Calculated properties

| Crystal | Space group | Case | Functional | Remark | Result |
|---|---|---|---|---|---|
| gas-phase ion-pair formation e⁻ + GeMe3(SMe) → GeMe2(SMe)⁺ + CH3⁻ + e⁻ | - | - | ωB97M-V//ωB97X-D3(BJ) | not checked against measurements | thermochemical threshold E_th(0 K) 9.43 eV |
| amorphous In-Ga-Zn oxide (In:Ga:Zn = 1:2:1) | - | O atom (bonded to 1 Ga and 2 Zn; 3.21 Å from the defect) at an O vacancy holding two H (charge +2; as one H on metal and a hydroxyl; the missing O was bonded to 1 In, 2 Ga and 1 Zn; nearest metals Zn at 1.8 Å, In at 2.0 Å, Ga at 2.4 Å, Ga at 2.8 Å and Ga at 3.2 Å) | HSE06 on r2SCAN geometries | such values missed their lab check; a learned potential made the glass; includes a lasting rearrangement of the glass | ¹⁷O QCC (C_Q) 5.10 MHz |
| gaseous BBr⁺ | - | doublet, cation of: boron monobromide | ωB97X-D3(BJ) | - | zero-point vibrational energy (ZPVE) 0.060 eV; harmonic vibrational frequency 965 cm^-1 |
| polar orthorhombic (Pca21) ZrO2 with Sm on 6.25% of the cation sites and compensating vacancies on 1.56% of the O sites | - | stress-free, one quasi-random Zr30Sm2O63 cell, single domain, axis 1 the long one and 3 along the polarization as counted from fluorite | HSE06 | not checked against measurements | second-order elastic constant C11 326 GPa; second-order elastic constant C22 380 GPa; second-order elastic constant C33 378 GPa; second-order elastic constant C23 125 GPa; second-order elastic constant C13 99 GPa; second-order elastic constant C12 128 GPa |
| MeSO3H adsorbed on Si(100)-(2×1), with one H on each dimer atom | - | coverage 0.85 per nm², intact | HSE06-D3//r2SCAN+rVV10 | not checked against measurements | adsorption energy E_ads (negative = exothermic) -0.50 eV |
| amorphous InGaZnO4 | - | O atom (bonded to 1 In, 1 Ga and 1 Zn at 1.83 to 2.12 Å), defect-free, quenched sample 7 | LAK on r2SCAN geometries | such values missed their lab check; a learned potential made the glass | ¹⁷O QCC (C_Q) 4.78 MHz |
| monoclinic HfO2 | P21/c | La on Hf's site, charge +1, spin 1, about C1 symmetry, nucleus: La with 7 O at 2.31 to 2.42 Å, part of the defect, 2.34 Å from the atom with the most spin | HSE06 | a lower, rearranged state exists; the isotropic part lacks core polarization | smallest-magnitude principal value of the ¹³⁹La hyperfine tensor 59.6 MHz; ¹³⁹La A-tensor principal component (intermediate in magnitude) 98.2 MHz; largest-magnitude principal value of the ¹³⁹La hyperfine tensor 124 MHz |
| the reaction Ta(CH3)Br4* → TaBr4* + CH3* on Al-terminated Al3Ta(110) | - | - | r2SCAN+rVV10//rev-vdW-DF2 | the same calculation in rev-vdW-DF2 missed its lab check | activation energy from the adsorbed reactant 0.55 eV |
| the aqueous equilibrium [Al(C2H3O2)(H2O)5]²⁺ ⇌ [Al(C2H3O2)(OH)(H2O)4]⁺ + H⁺ | - | ligand, in any protonation state: acetate | ωB97M-V/SMD//B3LYP-D4 with 12 explicit outer waters | this method missed its lab check; the method's mean absolute error on like measurements is 1.6 log units | −log K_a at 25 °C 3.9; standard reaction Gibbs energy at 25 °C 22.4 kJ/mol |
| trigonal LiNbO3 | - | Zn-for-Li substitution | r²SCAN | this charge state isn't settled | r_min(Zn–O), charge state q = 0 2.00 Å; Zn off-site displacement, q = 0 0.05 Å |
| isolated slab with 4 metal-atom layers built from bulk ferroelectric Pca21 ZrO2 in the (011) orientation | - | bulk P ∥ c, 1×2 cell, 1 × (O²⁻ addition at the +P face, O²⁻ removal at the −P face) per 76 Å² cell, ±P as cut | LDA on r2SCAN+rVV10 geometries | not checked against measurements; the film left that phase as it relaxed, and what it became depends on the search; rough, as the bare film leaves this phase | surface charge-pair formation energy E_f with respect to the clean film (per pair, negative when favoured) 2.171 eV |
| TiN | Fm-3m, No. 225 | compression ∥ [110], all other σ_ij = 0 | r²SCAN | - | Ti-N bond length (most elongated or least shortened bond) under a compressive strain of 0% 2.116 Å; Ti-N bond length (most elongated or least shortened bond) under a compressive strain of 0.8% 2.118 Å; Ti-N bond length (most elongated or least shortened bond) under a compressive strain of 2% 2.121 Å; Ti-N bond length (most elongated or least shortened bond) under a compressive strain of 4% 2.126 Å; Ti-N bond length (most elongated or least shortened bond) under a compressive strain of 6% 2.131 Å; Ti-N bond length (most elongated or least shortened bond) under a compressive strain of 8% 2.135 Å |
| Br adlayer on the Si-terminated Mo5Si3(110) surface | - | cell cross-section 1.01 nm^2 | rev-vdW-DF2 | - | electron work function at a surface coverage of 5.0 nm⁻² 5.23 eV; average QTAIM (Bader) charge per adsorbate at 5.0 nm⁻² -0.49 e; electron work function at a surface coverage of 6.0 nm⁻² 5.34 eV; average QTAIM (Bader) charge per adsorbate at 6.0 nm⁻² -0.50 e; electron work function at a surface coverage of 7.0 nm⁻² 5.27 eV; average QTAIM (Bader) charge per adsorbate at 7.0 nm⁻² -0.49 e |
| dissociation of adsorbed CH2CH into adsorbed CH2 and CH on the Al-terminated RuAl(100) surface | - | - | r2SCAN+rVV10//rev-vdW-DF2 | not checked against measurements | reaction energy with each species adsorbed separately 0.82 eV |
| pristine platinum (111) surface | - | one impact of a neutral 6.8 eV Xe atom, θ_i = 45° from the normal, impact parameters b_1 = 0.97 Å and b_2 = 1.34 Å (both top-layer Pt), T_s = 0 K, depth = 0 at the topmost host atom, negative above | r2SCAN molecular dynamics | one trajectory, not a mean | nearest-neighbor distance of the projectile at t = 1.3 fs 4.43 Å; nearest-neighbor distance of the projectile at t = 24 fs 3.82 Å; nearest-neighbor distance of the projectile at t = 44.4 fs 3.32 Å; nearest-neighbor distance of the projectile at t = 64.8 fs 2.87 Å; nearest-neighbor distance of the projectile at t = 85.7 fs 2.54 Å; nearest-neighbor distance of the projectile at t = 108.2 fs 2.44 Å |
| gas-phase elimination of atomic chlorine from AuCl(C2H4)⁺ yielding Au(C2H4)⁺ | - | - | ωB97M-V//ωB97X-D3(BJ) | not checked against measurements | D(0 K) 1.52 eV |
| rutile TiO2 with 2 Sc for Ti and 1 Mo for Ti in 8 formula units | - | lowest arrangement found, stress-free, space group Imm2, the ideal rutile cell's axes a ≤ b | LDA | the same calculation in r2SCAN+rVV10 missed its lab check; the cell is polar, so this may be a frozen ferroelectric's response; undoped rutile TiO2 comes out much too soft | frequency of the a-polarised soft phonon 99 cm^-1; soft-mode frequency ω_s in the b direction 99 cm^-1; c-axis soft-mode frequency 99 cm^-1; fractional soft-mode contribution to ε_ion along a 0.17; fraction of the b-axis ionic permittivity due to the soft mode 0.17; soft-mode dielectric strength normalised to the sum over all polar phonons (E ∥ c) 0.23 |
| gas-phase reaction MoO2Br2 + Si(O)(OSiH3)2 → MoO2(OSiBr(OSiH3)2)Br | - | second reactant: a molecular model of a silanone, which is an Si=O; surface modeled: silica | ωB97M-V//ωB97X-D3(BJ) | not checked against measurements | Δ_rH(298 K) -271.7 kJ/mol; reaction free energy ΔG at 100 °C and 1 bar -203.8 kJ/mol; reaction free energy ΔG at 200 °C and 1 bar -184.7 kJ/mol; reaction free energy ΔG at 300 °C and 1 bar -165.6 kJ/mol; reaction free energy ΔG at 400 °C and 1 bar -146.7 kJ/mol |
| amorphous indium gallium zinc oxide with an atomic ratio of In:Ga:Zn = 2:2:1 | - | O atom (bonded to 2 In and 1 Ga; 3.80 Å from the defect) at interstitial H (charge -1; as a hydroxyl; nearest metals Zn at 2.3 Å, Ga at 2.4 Å, Ga at 2.4 Å, In at 2.8 Å and In at 2.9 Å) | r²SCAN | such values missed their lab check; a learned potential made the glass; it may ionize in a larger cell; metals trap two of the electrons, and in HSE06 such forms are almost never as stable as charge +1 | ¹⁷O QCC (C_Q) 5.25 MHz; quadrupolar asymmetry parameter η_Q 0.16 |
| Ni(tmeda)(CH3)Cl adsorbed on Ni(111) | - | tmeda: tetramethylethylenediamine | rev-vdW-DF2 | - | shortest bond from adsorbate Ni to surface Ni 2.44 Å; minimum bond length from adsorbed-species carbon to surface nickel 2.06 Å; minimum bond length from adsorbed-species hydrogen to surface nickel 1.75 Å; minimum bond length from adsorbed-species chlorine to surface nickel 2.25 Å; nickel–carbon bond length in the adsorbate 1.95 Å; carbon–hydrogen bond length in the adsorbate 1.19 Å |
| Ca and Ti co-doped wurtzite AlN (8.33% and 8.33% of cation sites, respectively) | - | zero external stress, random alloy modelled by one Al40Ca4Ti4N48 SQS | r2SCAN+rVV10 | - | theoretical density 3.311 g/cm³; effective polar phonon frequency perpendicular to the c axis 624 cm^-1; effective polar optical phonon frequency parallel to the c axis 547 cm^-1 |
| an extra Ni atom in amorphous CaMgSi2O6 | - | charge -1, Fermi level at mid-gap, mean over cells' lowest sites | r2SCAN+rVV10 on r2SCAN geometries | not checked against measurements; a learned potential made the glass | insertion energy relative to bulk Ni 3.67 eV; solution energy relative to an isolated Ni atom -1.17 eV |
| columnar-ordered Sc-substituted wurtzite GaN (Sc on 16.7% of cation sites, filled columns parallel to the c axis) | - | unstressed, Ga40Sc8N48 simulation cell, collective (uniform) polarization switching through a layered hexagonal intermediate structure | r2SCAN+rVV10 | - | P_s along c (ΔP/2) 125.4 μC/cm2; mean anion displacement relative to the cations 1.233 Å; effective charge per anion over the polarization reversal path -2.99 e |
| gaseous SeHF | - | name: fluorohydridoselenium | ωB97X-D3(BJ) | - | ω_1 (harmonic, 3 modes in ascending order) 686 cm^-1; ω_2 (harmonic, 3 modes in ascending order) 886 cm^-1; ω_3 (harmonic, 3 modes in ascending order) 2464 cm^-1 |